Relaxed structures from a DFT study of PH3 adsorbed on zinc-blende ZnS(110), with one H2S for each top Zn, a third of them split into SH and H

They can include metastable forms and reference structures, such as a clean host or a free molecule. Learned potentials proposed many of the starting structures, and made any amorphous part.

A slab (H15PS36Zn30), relaxed in r2SCAN+rVV10 with the first 24 atoms held:
82
Lattice="11.3905 0 0 0 10.7391 0 0 0 27" pbc="T T F"
S 1.895 3.932 5.009
S 5.694 3.935 5.002
S 9.492 3.94 5
S 1.895 9.301 5.009
S 5.688 9.309 5
S 9.487 9.304 5.002
Zn 0.001 4.998 5.58
Zn 3.793 4.993 5.576
Zn 7.592 4.996 5.572
Zn 3.789 10.368 5.58
Zn 7.589 10.366 5.572
Zn 11.387 10.363 5.576
Zn 5.689 2.686 6.943
Zn 9.492 2.686 6.937
Zn 5.689 8.055 6.937
Zn 9.491 8.056 6.943
Zn 1.89 2.691 6.958
Zn 1.901 8.06 6.958
S 3.791 1.343 7.074
S 7.591 1.341 7.067
S 11.386 1.336 7.069
S -0.001 6.712 7.073
S 3.794 6.706 7.069
S 7.59 6.71 7.067
S 1.891 3.998 8.928
S 5.704 4.011 8.906
S 9.493 3.993 8.921
S 1.883 9.386 8.91
S 5.691 9.368 8.908
S 9.489 9.365 8.926
Zn 3.786 5.346 8.978
Zn 7.614 5.359 8.969
Zn 11.384 5.357 8.986
Zn 3.801 10.72 8.978
Zn 7.592 10.72 8.977
Zn 11.364 10.737 8.98
Zn 1.895 7.983 10.744
S 11.386 1.356 10.849
Zn 5.691 2.618 10.752
S 7.602 6.728 10.831
S 3.785 1.335 10.852
S 7.598 1.315 10.876
Zn 1.902 2.74 10.896
Zn 9.473 2.716 10.872
S 3.796 6.694 10.853
S 11.379 6.68 10.892
Zn 5.683 8.082 10.851
Zn 9.511 8.095 10.885
S 5.618 4.162 12.575
S 1.95 9.512 12.58
Zn 11.364 5.175 12.687
Zn 7.682 5.346 12.662
Zn 7.625 10.564 12.673
Zn 11.274 10.7 12.678
Zn 4.008 0.072 12.791
S 9.434 3.918 12.845
Zn 3.551 5.472 12.837
S 5.727 9.293 12.795
S 1.872 3.919 12.856
S 9.523 9.28 12.865
H 2.05 8.658 13.627
H 5.583 3.395 13.685
H 6.796 7.762 14.007
H 1.049 2.19 14.144
H 10.496 2.209 14.233
H 7.913 2.344 14.183
H 10.786 7.65 14.195
H 4.255 7.783 14.167
S 0.083 1.353 14.646
S 7.481 6.741 14.633
S 7.556 1.155 14.726
S 3.961 1.344 14.677
H 6.179 1.39 14.671
S 11.279 6.507 14.748
S 3.561 6.76 14.713
H 1.206 6.891 14.701
H 6.335 6.158 15.063
H 4.226 0.313 15.501
H 3.745 4.017 16.465
P 5.152 4.1 16.558
H 5.279 3.002 17.447
H 5.141 5.074 17.59

A slab (H15PS36Zn30), relaxed in r2SCAN+rVV10 with the first 24 atoms held:
82
Lattice="11.3905 0 0 0 10.7391 0 0 0 27" pbc="T T F"
S 1.895 3.932 5.009
S 5.694 3.935 5.002
S 9.492 3.94 5
S 1.895 9.301 5.009
S 5.688 9.309 5
S 9.487 9.304 5.002
Zn 0.001 4.998 5.58
Zn 3.793 4.993 5.576
Zn 7.592 4.996 5.572
Zn 3.789 10.368 5.58
Zn 7.589 10.366 5.572
Zn 11.387 10.363 5.576
Zn 5.689 2.686 6.943
Zn 9.492 2.686 6.937
Zn 5.689 8.055 6.937
Zn 9.491 8.056 6.943
Zn 1.89 2.691 6.958
Zn 1.901 8.06 6.958
S 3.791 1.343 7.074
S 7.591 1.341 7.067
S 11.386 1.336 7.069
S -0.001 6.712 7.073
S 3.794 6.706 7.069
S 7.59 6.71 7.067
S 1.895 4.004 8.92
S 5.706 4.014 8.901
S 9.49 3.999 8.919
S 1.882 9.381 8.915
S 5.692 9.363 8.916
S 9.486 9.359 8.927
Zn 3.791 5.351 8.98
Zn 7.613 5.37 8.977
Zn 11.384 5.355 8.982
Zn 3.8 10.714 8.977
Zn 7.592 10.717 8.974
Zn 11.361 10.73 8.977
Zn 5.691 2.605 10.73
S 11.375 1.363 10.835
Zn 1.898 7.977 10.754
S 3.783 1.329 10.85
S 7.602 1.311 10.871
Zn 1.897 2.727 10.87
Zn 9.465 2.728 10.874
S 3.804 6.696 10.862
S 7.596 6.726 10.853
S 11.377 6.683 10.884
Zn 5.686 8.098 10.878
Zn 9.511 8.094 10.891
S 5.621 4.123 12.565
S 1.966 9.525 12.57
Zn 11.351 5.18 12.672
Zn 7.682 5.328 12.677
Zn 7.655 10.559 12.668
Zn 11.293 10.722 12.671
Zn 4.021 0.104 12.818
S 1.857 3.919 12.822
Zn 3.571 5.434 12.814
S 5.737 9.318 12.822
S 9.437 3.911 12.854
S 9.553 9.281 12.867
H 5.514 3.29 13.625
H 1.984 8.761 13.683
H 0.736 2.447 13.987
H 6.902 7.787 14.014
H 8.229 2.305 14.153
H 4.229 7.726 14.188
H 10.891 7.666 14.216
S 0.161 1.372 14.638
H 6.404 1.561 14.634
S 7.714 1.174 14.719
S 3.969 1.399 14.697
S 11.333 6.493 14.744
S 3.667 6.633 14.747
S 7.4 6.686 14.67
H 1.276 6.817 14.709
H 6.124 6.282 14.947
H 1.396 0.911 14.966
H 4.491 0.438 15.479
P 2.151 9.285 16.596
H 3.545 9.195 16.823
H 1.838 8.208 17.463
H 1.95 10.281 17.589

A slab (H15PS36Zn30), relaxed in r2SCAN+rVV10 with the first 24 atoms held:
82
Lattice="11.3905 0 0 0 10.7391 0 0 0 27" pbc="T T F"
S 1.895 3.932 5.009
S 5.694 3.935 5.002
S 9.492 3.94 5
S 1.895 9.301 5.009
S 5.688 9.309 5
S 9.487 9.304 5.002
Zn 0.001 4.998 5.58
Zn 3.793 4.993 5.576
Zn 7.592 4.996 5.572
Zn 3.789 10.368 5.58
Zn 7.589 10.366 5.572
Zn 11.387 10.363 5.576
Zn 5.689 2.686 6.943
Zn 9.492 2.686 6.937
Zn 5.689 8.055 6.937
Zn 9.491 8.056 6.943
Zn 1.89 2.691 6.958
Zn 1.901 8.06 6.958
S 3.791 1.343 7.074
S 7.591 1.341 7.067
S 11.386 1.336 7.069
S -0.001 6.712 7.073
S 3.794 6.706 7.069
S 7.59 6.71 7.067
S 1.89 4.001 8.927
S 5.708 4.018 8.898
S 9.494 3.989 8.926
S 1.881 9.386 8.904
S 5.691 9.364 8.914
S 9.484 9.364 8.93
Zn 3.788 5.343 8.972
Zn 7.621 5.365 8.974
Zn 11.379 5.356 8.985
Zn 3.8 10.718 8.978
Zn 7.589 10.718 8.973
Zn 11.361 10.737 8.984
Zn 5.681 2.63 10.74
Zn 1.896 7.968 10.726
S 3.782 1.336 10.849
S 3.806 6.695 10.845
S 7.59 1.326 10.858
S 11.386 1.347 10.861
Zn 1.892 2.735 10.89
Zn 9.475 2.718 10.887
S 7.605 6.717 10.853
S 11.367 6.686 10.887
Zn 5.694 8.086 10.864
Zn 9.505 8.106 10.899
S 5.602 4.151 12.582
S 1.98 9.482 12.558
Zn 11.317 5.166 12.667
Zn 7.703 5.29 12.659
Zn 7.628 10.62 12.677
Zn 11.322 10.705 12.704
Zn 4.022 0.074 12.788
S 1.844 3.936 12.837
Zn 3.535 5.466 12.81
S 5.749 9.306 12.809
S 9.435 3.864 12.881
S 9.53 9.318 12.873
H 5.52 3.299 13.628
H 2.093 8.619 13.598
H 6.802 7.739 14.002
H 0.611 2.44 14.063
H 4.313 7.726 14.224
H 10.723 7.653 14.17
S 7.506 6.729 14.625
P 7.695 1.199 14.729
S 0.339 1.261 14.703
S 3.925 1.373 14.659
S 11.227 6.517 14.733
S 3.522 6.742 14.704
H 1.143 6.918 14.681
H 1.708 1.048 14.812
H 7.126 2.466 14.95
H 6.379 6.133 15.079
H 8.981 1.437 15.252
H 4.363 0.411 15.49
H 7.138 0.516 15.83
H 4.533 4.76 16.086
S 5.429 3.995 16.745
H 5.86 5.048 17.461

A slab (H15PS36Zn30), relaxed in r2SCAN+rVV10 with the first 24 atoms held:
82
Lattice="11.3905 0 0 0 10.7391 0 0 0 27" pbc="T T F"
S 1.895 3.932 5.009
S 5.694 3.935 5.002
S 9.492 3.94 5
S 1.895 9.301 5.009
S 5.688 9.309 5
S 9.487 9.304 5.002
Zn 0.001 4.998 5.58
Zn 3.793 4.993 5.576
Zn 7.592 4.996 5.572
Zn 3.789 10.368 5.58
Zn 7.589 10.366 5.572
Zn 11.387 10.363 5.576
Zn 5.689 2.686 6.943
Zn 9.492 2.686 6.937
Zn 5.689 8.055 6.937
Zn 9.491 8.056 6.943
Zn 1.89 2.691 6.958
Zn 1.901 8.06 6.958
S 3.791 1.343 7.074
S 7.591 1.341 7.067
S 11.386 1.336 7.069
S -0.001 6.712 7.073
S 3.794 6.706 7.069
S 7.59 6.71 7.067
S 1.891 3.998 8.928
S 5.703 4.011 8.906
S 9.492 3.993 8.921
S 1.882 9.386 8.909
S 5.691 9.368 8.908
S 9.488 9.364 8.927
Zn 3.786 5.345 8.977
Zn 7.613 5.359 8.969
Zn 11.383 5.356 8.986
Zn 3.801 10.72 8.978
Zn 7.592 10.72 8.977
Zn 11.363 10.737 8.98
Zn 1.893 7.983 10.743
S 11.384 1.356 10.85
Zn 5.689 2.619 10.753
S 7.6 6.726 10.832
S 3.783 1.335 10.851
S 7.597 1.316 10.876
Zn 1.9 2.74 10.896
Zn 9.472 2.716 10.873
S 3.795 6.695 10.852
S 11.377 6.68 10.892
Zn 5.682 8.082 10.851
Zn 9.509 8.094 10.885
S 5.614 4.161 12.577
S 1.949 9.511 12.58
Zn 11.361 5.175 12.688
Zn 7.679 5.346 12.664
Zn 7.624 10.566 12.673
Zn 11.272 10.699 12.678
Zn 4.007 0.072 12.789
S 9.431 3.918 12.845
Zn 3.547 5.474 12.835
S 5.726 9.293 12.794
S 1.869 3.92 12.856
S 9.52 9.279 12.865
H 2.051 8.656 13.625
H 5.579 3.394 13.687
H 6.802 7.767 14.005
H 1.044 2.19 14.146
H 10.491 2.209 14.229
H 7.909 2.346 14.188
H 10.776 7.647 14.196
H 4.254 7.785 14.164
S 0.076 1.353 14.646
S 7.471 6.738 14.636
S 7.552 1.155 14.727
S 3.956 1.344 14.675
H 6.175 1.391 14.671
S 11.271 6.505 14.749
S 3.56 6.763 14.71
H 1.197 6.89 14.704
H 6.313 6.169 15.054
H 4.224 0.316 15.5
H 3.729 4.017 16.468
P 5.135 4.095 16.572
H 5.249 3.004 17.471
H 5.123 5.078 17.596

A slab (H15PS36Zn30), relaxed in r2SCAN+rVV10 with the first 24 atoms held:
82
Lattice="11.3905 0 0 0 10.7391 0 0 0 27" pbc="T T F"
S 1.895 3.932 5.009
S 5.694 3.935 5.002
S 9.492 3.94 5
S 1.895 9.301 5.009
S 5.688 9.309 5
S 9.487 9.304 5.002
Zn 0.001 4.998 5.58
Zn 3.793 4.993 5.576
Zn 7.592 4.996 5.572
Zn 3.789 10.368 5.58
Zn 7.589 10.366 5.572
Zn 11.387 10.363 5.576
Zn 5.689 2.686 6.943
Zn 9.492 2.686 6.937
Zn 5.689 8.055 6.937
Zn 9.491 8.056 6.943
Zn 1.89 2.691 6.958
Zn 1.901 8.06 6.958
S 3.791 1.343 7.074
S 7.591 1.341 7.067
S 11.386 1.336 7.069
S -0.001 6.712 7.073
S 3.794 6.706 7.069
S 7.59 6.71 7.067
S 1.893 3.998 8.927
S 5.706 4.009 8.907
S 9.492 3.99 8.922
S 1.883 9.388 8.905
S 5.69 9.369 8.91
S 9.487 9.368 8.925
Zn 11.363 -0.001 8.982
Zn 3.79 5.343 8.975
Zn 7.615 5.361 8.971
Zn 11.382 5.351 8.982
Zn 3.8 10.722 8.981
Zn 7.591 10.723 8.977
Zn 1.896 7.972 10.728
Zn 5.689 2.618 10.755
S 3.802 6.693 10.849
S 7.604 6.73 10.833
S 3.783 1.336 10.859
S 7.597 1.316 10.878
S 11.384 1.357 10.854
Zn 1.897 2.739 10.894
Zn 9.471 2.721 10.882
S 11.375 6.679 10.882
Zn 5.687 8.086 10.855
Zn 9.514 8.098 10.882
S 5.612 4.163 12.575
S 1.957 9.491 12.559
Zn 11.341 5.182 12.681
Zn 7.692 5.334 12.654
Zn 7.642 10.562 12.67
Zn 11.293 10.709 12.688
Zn 4.005 0.062 12.789
S 1.858 3.934 12.846
Zn 3.548 5.479 12.835
S 5.738 9.3 12.8
S 9.433 3.904 12.859
S 9.54 9.283 12.862
H 2.064 8.634 13.604
H 5.579 3.394 13.683
H 0.674 2.441 14.013
H 6.801 7.752 14.013
H 8.115 2.314 14.196
H 10.768 7.655 14.185
H 4.269 7.783 14.166
S 7.481 6.726 14.634
S 7.648 1.153 14.735
S 0.193 1.33 14.669
S 3.907 1.272 14.721
H 6.32 1.49 14.675
S 11.267 6.516 14.742
S 3.556 6.771 14.708
H 1.19 6.905 14.688
H 1.486 0.958 14.921
H 6.333 6.144 15.059
H 4.313 0.243 15.487
H 3.691 4.018 16.425
P 5.096 4.093 16.548
H 5.194 3.012 17.462
H 5.071 5.089 17.558

A slab (H15PS36Zn30), relaxed in r2SCAN+rVV10 with the first 24 atoms held:
82
Lattice="11.3905 0 0 0 10.7391 0 0 0 27" pbc="T T F"
S 1.895 3.932 5.009
S 5.694 3.935 5.002
S 9.492 3.94 5
S 1.895 9.301 5.009
S 5.688 9.309 5
S 9.487 9.304 5.002
Zn 0.001 4.998 5.58
Zn 3.793 4.993 5.576
Zn 7.592 4.996 5.572
Zn 3.789 10.368 5.58
Zn 7.589 10.366 5.572
Zn 11.387 10.363 5.576
Zn 5.689 2.686 6.943
Zn 9.492 2.686 6.937
Zn 5.689 8.055 6.937
Zn 9.491 8.056 6.943
Zn 1.89 2.691 6.958
Zn 1.901 8.06 6.958
S 3.791 1.343 7.074
S 7.591 1.341 7.067
S 11.386 1.336 7.069
S -0.001 6.712 7.073
S 3.794 6.706 7.069
S 7.59 6.71 7.067
S 1.894 4.003 8.923
S 5.704 4.016 8.899
S 9.49 4.001 8.917
S 1.882 9.38 8.918
S 5.692 9.362 8.914
S 9.489 9.357 8.928
Zn 3.787 5.352 8.982
Zn 7.611 5.368 8.976
Zn 11.386 5.358 8.986
Zn 3.8 10.712 8.975
Zn 7.595 10.714 8.972
Zn 11.363 10.732 8.977
Zn 5.693 2.605 10.726
S 3.786 1.329 10.845
S 11.378 1.364 10.836
S 7.595 6.727 10.849
Zn 1.897 7.984 10.765
S 7.604 1.31 10.868
Zn 1.902 2.731 10.879
Zn 9.469 2.723 10.864
S 3.799 6.696 10.865
S 11.381 6.681 10.892
Zn 5.681 8.095 10.873
Zn 9.51 8.091 10.893
S 5.627 4.125 12.558
S 1.959 9.542 12.58
Zn 11.379 5.173 12.678
Zn 7.67 5.345 12.682
Zn 7.64 10.556 12.664
Zn 11.279 10.711 12.665
Zn 4.021 0.11 12.816
S 1.873 3.9 12.841
S 9.438 3.93 12.837
Zn 3.567 5.428 12.816
S 5.726 9.311 12.817
S 9.537 9.277 12.869
H 5.532 3.298 13.624
H 1.966 8.798 13.706
H 6.9 7.794 14.016
H 8.037 2.339 14.127
H 1.074 2.155 14.177
H 10.526 2.26 14.185
H 4.209 7.728 14.194
H 10.915 7.658 14.231
S 0.056 1.361 14.641
H 6.27 1.47 14.633
S 7.626 1.179 14.706
S 4.008 1.446 14.664
S 7.386 6.689 14.674
H 1.295 6.799 14.725
S 11.35 6.48 14.751
S 3.674 6.621 14.753
H 6.102 6.292 14.938
H 4.4 0.467 15.499
P 2.064 9.343 16.515
H 3.452 9.298 16.799
H 1.81 10.414 17.41
H 1.745 8.336 17.46

A slab (H15PS36Zn30), relaxed in r2SCAN+rVV10 with the first 24 atoms held:
82
Lattice="11.3905 0 0 0 10.7391 0 0 0 27" pbc="T T F"
S 1.895 3.932 5.009
S 5.694 3.935 5.002
S 9.492 3.94 5
S 1.895 9.301 5.009
S 5.688 9.309 5
S 9.487 9.304 5.002
Zn 0.001 4.998 5.58
Zn 3.793 4.993 5.576
Zn 7.592 4.996 5.572
Zn 3.789 10.368 5.58
Zn 7.589 10.366 5.572
Zn 11.387 10.363 5.576
Zn 5.689 2.686 6.943
Zn 9.492 2.686 6.937
Zn 5.689 8.055 6.937
Zn 9.491 8.056 6.943
Zn 1.89 2.691 6.958
Zn 1.901 8.06 6.958
S 3.791 1.343 7.074
S 7.591 1.341 7.067
S 11.386 1.336 7.069
S -0.001 6.712 7.073
S 3.794 6.706 7.069
S 7.59 6.71 7.067
S 1.893 4.003 8.923
S 5.703 4.016 8.9
S 9.49 4.001 8.917
S 1.881 9.378 8.919
S 5.691 9.363 8.912
S 9.488 9.357 8.929
Zn 3.786 5.352 8.982
Zn 7.611 5.367 8.975
Zn 11.385 5.359 8.985
Zn 3.798 10.711 8.975
Zn 7.594 10.714 8.973
Zn 11.363 10.731 8.978
Zn 5.692 2.604 10.727
S 3.784 1.329 10.843
S 11.377 1.365 10.835
S 7.594 6.727 10.847
Zn 1.896 7.983 10.769
S 7.602 1.309 10.87
Zn 1.901 2.731 10.877
Zn 9.466 2.722 10.864
S 3.798 6.695 10.865
S 11.378 6.681 10.892
Zn 5.68 8.093 10.869
Zn 9.508 8.094 10.895
S 5.622 4.124 12.561
S 1.955 9.541 12.586
Zn 11.372 5.17 12.672
Zn 7.665 5.344 12.68
Zn 7.637 10.556 12.668
Zn 11.277 10.713 12.667
Zn 4.018 0.107 12.811
S 1.871 3.903 12.838
S 9.432 3.928 12.838
Zn 3.564 5.433 12.82
S 5.724 9.309 12.81
S 9.536 9.278 12.873
H 5.537 3.298 13.628
H 1.96 8.799 13.714
H 6.89 7.796 14.009
H 7.997 2.337 14.142
H 1.066 2.179 14.155
H 10.516 2.265 14.185
H 4.203 7.738 14.183
H 10.907 7.651 14.229
S 0.059 1.375 14.631
H 6.239 1.44 14.647
S 7.605 1.17 14.715
S 4.002 1.428 14.667
S 11.342 6.473 14.747
S 7.378 6.692 14.671
H 1.287 6.794 14.722
S 3.67 6.636 14.751
H 6.094 6.297 14.934
H 4.325 0.42 15.498
P 1.68 9.283 16.572
H 2.808 9.886 17.185
H 1.742 8.118 17.377
H 0.753 9.946 17.417

A slab (H15PS36Zn30), relaxed in r2SCAN+rVV10 with the first 24 atoms held:
82
Lattice="11.3905 0 0 0 10.7391 0 0 0 27" pbc="T T F"
S 1.895 3.932 5.009
S 5.694 3.935 5.002
S 9.492 3.94 5
S 1.895 9.301 5.009
S 5.688 9.309 5
S 9.487 9.304 5.002
Zn 0.001 4.998 5.58
Zn 3.793 4.993 5.576
Zn 7.592 4.996 5.572
Zn 3.789 10.368 5.58
Zn 7.589 10.366 5.572
Zn 11.387 10.363 5.576
Zn 5.689 2.686 6.943
Zn 9.492 2.686 6.937
Zn 5.689 8.055 6.937
Zn 9.491 8.056 6.943
Zn 1.89 2.691 6.958
Zn 1.901 8.06 6.958
S 3.791 1.343 7.074
S 7.591 1.341 7.067
S 11.386 1.336 7.069
S -0.001 6.712 7.073
S 3.794 6.706 7.069
S 7.59 6.71 7.067
S 1.89 4.001 8.927
S 5.707 4.018 8.898
S 9.493 3.987 8.925
S 1.883 9.386 8.903
S 5.69 9.363 8.916
S 9.485 9.365 8.93
Zn 3.788 5.344 8.973
Zn 7.621 5.364 8.973
Zn 11.378 5.356 8.986
Zn 3.802 10.72 8.98
Zn 7.587 10.719 8.975
Zn 11.363 10.735 8.982
Zn 5.683 2.637 10.744
Zn 1.893 7.969 10.725
S 3.804 6.696 10.845
S 7.607 6.719 10.849
S 3.785 1.341 10.853
S 7.587 1.324 10.864
S 11.389 1.346 10.857
Zn 1.893 2.738 10.892
Zn 9.477 2.71 10.882
S 11.366 6.685 10.889
Zn 5.693 8.085 10.868
Zn 9.506 8.108 10.899
S 5.605 4.169 12.582
Zn 7.722 5.288 12.646
S 1.97 9.485 12.553
Zn 11.318 5.166 12.673
Zn 7.617 10.612 12.681
Zn 11.315 10.708 12.703
Zn 4.021 0.057 12.772
S 1.849 3.939 12.841
Zn 3.533 5.481 12.821
S 5.745 9.293 12.819
S 9.443 3.851 12.877
S 9.525 9.321 12.873
H 5.541 3.319 13.628
H 2.093 8.618 13.59
H 0.647 2.443 14.047
H 6.729 7.619 14.095
H 10.701 7.65 14.166
H 4.298 7.754 14.226
S 7.605 6.706 14.624
P 7.686 1.199 14.74
S 0.316 1.28 14.694
S 3.914 1.304 14.687
S 11.217 6.521 14.731
S 3.479 6.785 14.691
H 1.128 6.936 14.671
H 1.668 1.019 14.838
H 7.126 2.472 14.959
H 6.65 5.947 15.219
H 8.972 1.435 15.264
H 4.333 0.305 15.485
H 7.127 0.522 15.843
H 4.836 3.269 16.046
H 4.633 5.196 16.243
S 5.462 4.246 16.742
